Co2NiRuSi8 (Cmmm), at 2.5 GPa by DFT (PBE) → theoretical band gap 0.00 eV
PbSSeSn (R3m) by HSE06@PBE (remark: doubtful: the gap is so narrow that the bands may be crossed or inverted) → theoretical band gap 0.12 eV